AM05 run on HfWO₅ (hafnium tungsten oxide) (space group No. 6), +3.6% shear strain between [010] and [001] finished: hole mass (harmonic mean over directions) = 1.976 m_e, energy relative to the unstrained cell = 2.287 meV/atom, shear stress = 1.592 GPa